Computed values

1. ordered In0.5Ga0.25Al0.25As0.5P0.5 (Pmm2), under +4.5% shear between [100] and [010]: LDA mean nearest-neighbor separation 2.438 Å, minimum distance from Al to its nearest neighbors 2.385 Å, distance from aluminum to the furthest atom in its first coordination sphere 2.446 Å
2. ordered HgSe0.5Te0.5 (Amm2), at the lattice parameters of Cd2SeTe: PBE mean nearest-neighbor separation 2.814 Å, average of the 5 shortest interatomic distances from the Hg site 2.917 Å
3. ordered Ga0.5Al0.5As0.5Sb0.5 (R3m), at the lattice parameters of GaAlPSb: PBEsol mean nearest-neighbor separation 2.480 Å, average of the 4 shortest interatomic distances from the As site 2.462 Å
4. MoHfSi (Pnma), under +6.75% shear between [010] and [001]: PBEsol mean nearest-neighbor separation 2.520 Å, minimum distance from Hf to its nearest neighbors 2.670 Å, distance from hafnium to the furthest atom in its first coordination sphere 3.149 Å
5. Hf5Se7Te3 (P3m1), +3.38% shear strain between [11-20] and [0001]: PBE+D3(BJ) mean nearest-neighbor separation 2.704 Å, minimum distance from Hf to its nearest neighbors 2.649 Å, distance from hafnium to the furthest atom in its first coordination sphere 2.882 Å
6. Hg5PbSe6 (P3m1), at the lattice parameters of PbCd5Se6: PBE mean nearest-neighbor separation 2.706 Å, average of the 4 shortest interatomic distances from the Hg site 2.695 Å
7. AuMg3 (P6_3/mmc), at the lattice parameters of Mg3Ir: r2SCAN mean nearest-neighbor separation 2.655 Å, average of the 11 shortest interatomic distances from the Au site 2.830 Å
8. ordered Hf0.25Ti0.75O2 (P-4m2), under +6.75% shear between [110] and [001]: PBE (remark: doubtful: the cells may differ in a second way, such as a distortion that only some of them made, so their differences needn't come from the stated change) mean nearest-neighbor separation 1.951 Å, minimum distance from Ti to its nearest neighbors 1.893 Å, distance from titanium to the furthest atom in its first coordination sphere 2.064 Å